When magnesium and tantalum co-doped Hf0.5Zr0.5O2, monoclinic P21/c polymorph, 6.25% and 12.5% of cation sites respectively (zero external stress, random alloy modelled by one Hf13Zr13Ta4Mg2O64 SQS) is calculated with r2SCAN meta-GGA (remark: not checked against measurements), the one third of the trace of the optical dielectric tensor is 4.72.
We ran HSE06 hybrid DFT on Pr-doped monoclinic ZrO2 (P21/c) with Pr on 18.8% of cation sites and charge-compensating vacancies on 4.69% of O sites (zero external stress, random alloy modelled by one Zr26Pr6O61 SQS) (remark: not checked against measurements) and found that its one third of the trace of the optical dielectric tensor is 4.35.
We ran r2SCAN meta-GGA on tetragonal ZrO2:Y,V (P42/nmc, 6.25% Y and 6.25% V relative to all cations) (zero external stress, random alloy modelled by one Zr28Y2V2O64 SQS) (remark: not checked against measurements) and found that its one third of the trace of the optical dielectric tensor is 5.08.
We ran r²SCAN+rVV10 on yttrium and tungsten co-doped HfO2, monoclinic P21/c polymorph, 6.25% and 3.12% of cation sites respectively (zero external stress, random alloy modelled by one Hf29Y2WO64 SQS) (remark: not checked against measurements) and found that its one third of the trace of the optical dielectric tensor is 4.63.
We ran HSE06 hybrid DFT on tetragonal HfO2:La,V (P42/nmc, 3.12% La and 3.12% V relative to all cations) (zero external stress, random alloy modelled by one Hf30LaVO64 SQS) (remark: not checked against measurements; the tetragonal cell is distorted, and is tetragonal only on average) and found that its one third of the trace of the optical dielectric tensor is 4.44.
We ran r2SCAN meta-GGA on tetragonal (P42/nmc) Hf0.5Zr0.5O2 with Ag on 6.25% of the cation sites and compensating vacancies on 4.69% of the O sites (stress-free, one quasi-random Hf15Zr15Ag2O61 cell) (remark: not checked against measurements; the tetragonal cell is distorted, and is tetragonal only on average) and found that its one third of the trace of the optical dielectric tensor is 4.83.
When yttrium and tungsten co-doped HfO2, monoclinic P21/c polymorph, 12.5% and 6.25% of cation sites respectively (zero external stress, random alloy modelled by one Hf26Y4W2O64 SQS) is calculated with DFT-LDA (remark: not checked against measurements), the one third of the trace of the optical dielectric tensor is 5.10.
When barium and tantalum co-doped ZrO2, monoclinic P21/c polymorph, 6.25% and 12.5% of cation sites respectively (zero external stress, random alloy modelled by one Zr26Ta4Ba2O64 SQS) is calculated with r2SCAN meta-GGA (remark: not checked against measurements), the one third of the trace of the optical dielectric tensor is 4.90.
We ran r²SCAN+rVV10 on polar orthorhombic (Pca21) Hf0.25Zr0.75O2 with Si on 3.12% of the cation sites (stress-free, one quasi-random Zr24Hf7SiO64 cell) (remark: not checked against measurements) and found that its one third of the trace of the optical dielectric tensor is 4.94.
When tetragonal HfO2:Ba,Mo (P42/nmc, 3.12% Ba and 3.12% Mo relative to all cations) (zero external stress, random alloy modelled by one Hf30BaMoO64 SQS) is calculated with r²SCAN+rVV10 (remark: not checked against measurements; the tetragonal cell is distorted, and is tetragonal only on average), the one third of the trace of the optical dielectric tensor is 4.78.
We ran r²SCAN+rVV10 on tetragonal Hf0.5Zr0.5O2:Ba,W (P42/nmc, 6.25% Ba and 6.25% W relative to all cations) (zero external stress, random alloy modelled by one Hf14Zr14Ba2W2O64 SQS) (remark: not checked against measurements; the tetragonal cell is distorted, and is tetragonal only on average) and found that its one third of the trace of the optical dielectric tensor is 4.95.
When scandium and molybdenum co-doped HfO2, monoclinic P21/c polymorph, 6.25% and 3.12% of cation sites respectively (zero external stress, random alloy modelled by one Hf29Sc2MoO64 SQS) is calculated with r²SCAN+rVV10 (remark: not checked against measurements), the one third of the trace of the optical dielectric tensor is 4.72.
We ran DFT (PBEsol) on Ca/Ta co-substituted Pca2₁ HfO2 (Ca on 3.12% of cation sites, Ta on 6.25% of cation sites) (zero external stress, random alloy modelled by one Hf29Ta2CaO64 SQS) (remark: not checked against measurements) and found that its one third of the trace of the optical dielectric tensor is 5.18.
When non-centrosymmetric orthorhombic Pca21 HfO2 co-substituted with N on 1.56% of the anion positions and H on 1.56% of the anion positions (σ = 0, Hf32O62NH supercell) is calculated with r2SCAN meta-GGA (remark: not checked against measurements), the one third of the trace of the optical dielectric tensor is 4.77.
When tetragonal HfO2:Y,Mo (P42/nmc, 6.25% Y and 3.12% Mo relative to all cations) (zero external stress, random alloy modelled by one Hf29Y2MoO64 SQS) is calculated with HSE06 hybrid DFT (remark: not checked against measurements; the tetragonal cell is distorted, and is tetragonal only on average; the cell is held, and may deform if free), the one third of the trace of the optical dielectric tensor is 4.45.
We ran DFT (PBEsol) on ZrO2:Ho (Pca2₁, 6.25% cation-site substitution, 1.56% of O sites vacant for charge balance) (zero external stress, random alloy modelled by one Zr30Ho2O63 SQS) (remark: not checked against measurements) and found that its one third of the trace of the optical dielectric tensor is 5.43.